Computed values

crystal; space group; system; functional; remark; result
Co7NiCu4; P3m1; -; HSE06; doubtful: the cell isn't fully relaxed; "density of states within about 0.4 eV of the Fermi level 0.340 states/eV per atom; spin polarisation near the Fermi level -32.68 %; largest spin moment on one atom 2.157 μB"
Sr2NiPt5Ga8; Cm; middle pair; HISS; -; density of states within about 0.4 eV of the Fermi level 0.322 states/eV per atom
WMnFeAl; F-43m; Mn_W (q = 0), 32-atom cell; BEEF-vdW; -; "density of states within about 0.4 eV of the Fermi level 0.650 states/eV per atom; spin polarisation near the Fermi level 17.55 %; net spin moment of the cell 1.489 μB; largest spin moment on one atom 2.593 μB"
Ti2V2ZnAlC2; Imm2; -; r²SCAN; -; "density of states within about 0.4 eV of the Fermi level 0.481 states/eV per atom; energy of mixing from V4ZnAlC2 and Ti4ZnAlC2 in the P-6m2 structure 0.610 meV/atom"
AuCu3; P63/mmc; Ag substituting for Cu, 1 in 18; r²SCAN+SOC; -; density of states within about 0.4 eV of the Fermi level 0.309 states/eV per atom
CrAl; Imma; -; HISS; -; density of states within about 0.4 eV of the Fermi level 0.633 states/eV per atom
Co2AlSi2; P-3m1; Tl_Al, 1 in 6; r²SCAN; -; density of states within about 0.4 eV of the Fermi level 0.325 states/eV per atom
VPd3; Pm-3m; Ti_V, 1 in 8; r²SCAN; -; "density of states within about 0.4 eV of the Fermi level 0.824 states/eV per atom; spin polarisation near the Fermi level 56.00 %; net spin moment of the cell 9.591 μB; largest spin moment on one atom 1.868 μB"